{"compound": "Na at an Ta site in a-TaC", "system": "unweighted average over sites", "method": "r2SCAN", "remark": "not checked against measurements; a learned potential made the glass", "substitution energy (against bulk Na and bulk Ta) [eV]": 2.47}
{"compound": "interstitial H₂ molecule in a-InZnO with In:Zn = 1:5", "method": "HSE06 (relaxed in HSE06)", "remark": "a learned potential made the glass; not checked against measurements", "standard deviation over sites beside voids of the lowest single-hop barrier (charge 0, from H2 to one H on metal and a hydroxyl) [eV]": 0.22, "standard deviation over sites beside voids of the lowest single-hop barrier (charge 0, H2 moves to another place) [eV]": 0.15}
{"compound": "aminated monoclinic HfO₂(001) (3.8 bridging NH₂/nm², 3.8 bridging OH/nm²) after adsorption of 7.6 HCl/nm²", "system": "1.05 nm² surface cell", "method": "r2SCAN+rVV10", "remark": "a rebuilt layer, which a real surface needn't reach; the starting surface has a lower form", "number of broken back bonds in the cell": 7}
{"compound": "reaction Ru(C6H6)(chd)* + O* → Ru(cyclo[CH2CHCHCHCHCH])(C6H6)* + OH* on Ru(0001) precovered with 7.5 O per nm²", "system": "1.59 nm² cell, chd: 1,3-cyclohexadiene", "method": "optB88-vdW//rev-vdW-DF2", "remark": "the same calculation in rev-vdW-DF2 missed its lab check on clean surfaces' barriers; the clean surface's cell may differ in width", "energy of the transition state less that on the clean surface, both relative to the gas [eV]": 0.34}
{"compound": "the reaction CHCHCHCHC* → CHCHCHCH* + C* on Si-terminated C54-TiSi2(111)", "method": "harmonic transition-state theory on RPBE//rev-vdW-DF2", "remark": "the surface itself rearranges", "log10 of the forward rate constant in s⁻¹ (200 °C)": -0.8, "log10 of the forward rate constant in s⁻¹ (300 °C)": 1.5, "log10 of the forward rate constant in s⁻¹ (400 °C)": 3.1, "log10 of the backward rate constant in s⁻¹ (300 °C, per site at unit coverages)": 7.8}
{"compound": "Si(100)-(2×1), with one H on each dimer atom", "system": "reaction Si-H* + SiH4 → Si-SiH3* + H2, 1.18 nm² cell", "method": "r2SCAN+rVV10", "remark": "not checked against measurements", "reaction energy (from the separated reactants to the adsorbed products) [eV]": -0.19, "reaction energy (from the separated reactants to the separated products) [eV]": -0.17, "desorption energy of the gaseous product [eV]": 0.02}
{"compound": "wurtzite GaN with 12.5% Li and 12.5% Nb on the cation sublattice", "system": "stress-free, one Ga₃₆Li₆Nb₆N₄₈ SQS, homogeneous ferroelectric reversal along the path through the layered-hexagonal nonpolar reference", "method": "PBEsol", "remark": "not checked against measurements", "switching barrier [meV per formula unit]": 194.5, "energy of the reversed state relative to the start, with the dopants left in place [meV per formula unit]": -10.6, "spontaneous polarization (half the charge switched along c) [μC/cm²]": 116.0}
{"compound": "clean (100)-oriented TiN surface", "system": "Cl atom (in C3H7Cl2Si; bonded to Si, and to Ti of the surface; one of 2 alike) of reacted Si(nPr)Cl3 (split into C3H7Cl2Si (on Ti) and Cl (on Ti)), adsorbate coverage of 0.86 per nm²", "method": "PBEsol ΔSCF on r2SCAN+rVV10 geometries", "remark": "not checked against measurements; other products may be lower", "core-level Cl 2p3/2 binding-energy shift (relative to Cl bonded to Si in gaseous Si(nPr)Cl3, after adding the adsorbate-free surface's work function) [eV]": -3.49}
{"compound": "gaseous CH3CF3", "system": "name: 1,1,1-trifluoroethane", "method": "r2SCAN-D4//ωB97X-D3(BJ)", "adiabatic ionization energy [eV]": 11.93}
{"compound": "bare Cu(100) surface", "system": "N atom (in C2H6N; bonded to 2 C, and to 2 Cu of the surface) of the adsorbed product of the step SiMe3(NMe2) → SiMe3* + NMe2*, adsorbate coverage of 0.99 per nm²", "method": "PBEsol ΔSCF on r2SCAN+rVV10 geometries", "remark": "not checked against measurements; the product may have lower forms", "core-level N 1s binding-energy shift (relative to N bonded to 2 C and Si in gaseous SiMe3(NMe2), after adding the adsorbate-free surface's work function) [eV]": -1.26}
{"compound": "gaseous Sc(SiMe3)Cl2", "system": "name: dichloro(trimethylsilyl)scandium", "method": "ωB97M-V//ωB97X-D3(BJ)", "Si 3p share of the orbital emptied by vertical ionization [%]": 44, "Sc 3d share of the orbital emptied by vertical ionization [%]": 15, "Sc 4s share of the orbital emptied by vertical ionization [%]": 10, "C 2p share of the orbital emptied by vertical ionization [%]": 10, "H 1s share of the orbital emptied by vertical ionization [%]": 7, "share of the orbital emptied by vertical ionization that lies outside the free atoms' occupied shells [%]": 8}
{"compound": "amorphous Si3N4 with 4.3 NH2 and 4.3 NH per nm²", "system": "reaction GeH4 → GeH3* + H* (with the H going to the surface's N, opening one of the surface's Si-N bonds), 1.16 nm² cell, gas at 10 Pa", "method": "transition-state theory on optB88-vdW//r2SCAN+rVV10", "remark": "r2SCAN+rVV10 missed its lab check on sticking probabilities; its edge-sharing tetrahedra may be unusually reactive; one patch of a glass that a learned potential made; the slab has a lower form", "Arrhenius activation energy of the reaction from the adsorbed state (250 °C) [eV]": 1.04, "log10 of the rate constant of the reaction from the adsorbed state in s⁻¹ (250 °C)": 2.1, "log10 of the reverse rate constant in s⁻¹ (250 °C)": 6.3, "log10 of the forward rate per site in s⁻¹, ignoring the reverse reaction (250 °C)": -5.3}
{"compound": "subsurface interstitial N under the ferromagnetic Co(0001) surface", "system": "2.1 N atoms/nm², most stable site up to 2.15 Å deep", "method": "RPBE on rescaled rev-vdW-DF2 geometries", "remark": "the same calculation in rev-vdW-DF2 missed its lab check on pure metals", "absorption energy (N taken from gaseous NH3 minus 3/2 H2, negative if exothermic) [eV]": 1.88, "energy relative to N on the surface [eV]": 1.13}
{"compound": "amorphous Al₂O₃ film surface with an areal OH density of 7.2/nm²", "system": "reaction SiMe2(NMe2)2 → SiMe2(NMe2)* + NMe2* (SiMe2(NMe2)2 = bis(dimethylamino)dimethylsilane), 1.11 nm² supercell, gas pressure 10 Pa", "method": "transition-state theory on r2SCAN+rVV10", "remark": "this method missed its lab check on sticking probabilities; a product has no bond to the surface, and might desorb; one patch of a glass that a learned potential made; other bonds change too; the product can fall back, so it assumes a further step that takes 1 s; the saddle covers only part of the step; the slab has a lower form; with estimated vibrations", "log10 of the net rate per site in s⁻¹, ignoring competing reactions (150 °C)": -9.4, "log10 of the net rate per site in s⁻¹, ignoring competing reactions (250 °C)": -8.7, "log10 of the net rate per site in s⁻¹, ignoring competing reactions (350 °C)": -8.1, "log10 of the net rate per site in s⁻¹, ignoring competing reactions (450 °C)": -8.6}
{"compound": "adsorbed rhodium cluster of 4 atoms on single-layer WS₂", "system": "most stable 3D or vertical isomer", "method": "r2SCAN+rVV10", "shortest Rh-Rh distance within the cluster [Å]": 2.55, "shortest distance to a surface S atom [Å]": 2.19, "net Bader charge on the cluster [e]": 0.44, "net Hirshfeld spin moment on the cluster [μB]": 3.5, "adhesion energy against the free cluster frozen in this shape (positive if bound) [eV]": 5.30}
{"compound": "gaseous SnOI⁺", "system": "singlet, rearranged, cation of: iodooxotin", "method": "ωB97X-D3(BJ)", "Hirshfeld charge on the Sn atom [e]": 0.91, "Hirshfeld charge on the O atom [e]": -0.30, "Hirshfeld charge on the I atom [e]": 0.39}
{"compound": "molecular O₂ at an interstitial site in a-InGaZnO₄ with a reduced density of 5.53 g/cm³", "system": "void-adjacent site where it sits as triplet O₂ in charge state 0, neither O bonded to a metal", "method": "HISS", "remark": "a learned potential made the glass; not checked against measurements, and a related check on crystals missed; one site in one model; includes a lasting rearrangement of the glass", "transition level below conduction band (0/-1) [eV]": 0.91, "transition level below conduction band (-1/-2) [eV]": 0.92}
{"compound": "interstitial O at the coincidence interface of B20 CoSi(001) with Ti(0001)", "system": "A = 1.15 nm² per solute, coincidence lattice of 6:15 surface meshes, azimuthal rotation 0°, Ti strained by 3.4% and -0.5%", "method": "RPBE", "remark": "the same calculation in r2SCAN missed its lab check; an idealized interface, with no sites tried inside the Ti; the partner has distorted; the interface was relaxed in a higher electronic state; the conductor would break within itself first", "Rice-Wang change in the work of separation per solute atom (negative if embrittling) (solute on the Ti fracture surface) [eV]": -1.30}
{"compound": "isolated K atom on substrate-free 1H-MoSe₂ single layer with two side-by-side through-thickness Se divacancies", "system": "at its adsorption site", "method": "r2SCAN+rVV10", "remark": "this method missed its lab check", "distance from the sheet's mid-plane [Å]": 3.59}
{"compound": "sp²-bonded amorphous BN with a single Na interstitial", "system": "charge state q = +1, lowest-energy site per supercell, averaged over supercells", "method": "r2SCAN", "remark": "the glass is a bond-switching model", "Bader charge of Na [e]": 0.89, "net spin moment [μB]": 0}
{"compound": "gaseous Ta(NEt2)5", "method": "PBE0-D3(BJ)", "shortest Ta-N distance (centre to ligand) [Å]": 1.985, "longest Ta-N distance (centre to ligand) [Å]": 2.065, "intrinsic atomic orbital charge on the central Ta [e]": 1.52, "Bader charge on the central Ta [e]": 2.69}
{"compound": "clean Ge(001)-(2×1) surface", "system": "reaction H2O(g) → OH* + H* (dissociative adsorption) at neighbouring atoms of two dimers in one row (bare Ge and bare Ge), 2.56 nm² surface cell", "method": "transition-state theory on RPBE//r2SCAN+rVV10", "remark": "r2SCAN+rVV10 missed its lab check on barriers", "log10 of the rate of crossing the barrier in s⁻¹ (from the gas at 1 Torr, per free site, 300 °C)": -3.4, "log10 of the rate of crossing the barrier in s⁻¹ (from the gas at 1 Torr, per free site, 400 °C)": -2.6, "log10 of the rate of crossing the barrier in s⁻¹ (from the gas at 1 Torr, per free site, 500 °C)": -2.0}
{"compound": "perovskite SrTiO3 with 4 Sn for Ti in 8 formula units", "system": "one quasi-random cell, stress-free, space group Cc, pseudocubic axes a ≤ b ≤ c, single domain at 0 K and fixed strain", "method": "PBEsol", "remark": "the same calculation in r2SCAN+rVV10 missed its lab check; seems to include a switch that may be irreversible; the cell is polar, so this may be a frozen ferroelectric's response; its symmetry isn't settled; omits the quantum motion that keeps real SrTiO3 non-polar", "permittivity between fields of ±1 MV/cm (along a)": 91.1, "polarization induced by 1 MV/cm (along a, in the stiffer sense) [μC/cm²]": 4.35, "energy density stored at 1 MV/cm (along a, in the stiffer sense) [J/cm³]": 2.01, "polarization induced by 1 MV/cm (along a, in the softer sense) [μC/cm²]": 11.61, "energy density stored at 1 MV/cm (along a, in the softer sense) [J/cm³]": 3.63}
{"compound": "bare wurtzite ZnO(10-10)", "system": "N atom (in C2H6N; bonded to 2 C, and to 2 Zn of the surface; one of 2 alike) of the adsorbed product of the step Hf(NMe2)3* → Hf(NMe2)2* + NMe2* (earlier: Hf(NMe2)4 dissociates at its bond to NMe2), coverage 0.75 per nm²", "method": "r2SCAN+rVV10", "remark": "the product may have lower forms", "shortest bond length N-C [Å]": 1.46, "longest bond length N-C [Å]": 1.47, "shortest bond length N-Zn (to the surface) [Å]": 1.96, "longest bond length N-Zn (to the surface) [Å]": 2.08, "height above the adsorbate-free surface's top heavy atom [Å]": 1.9}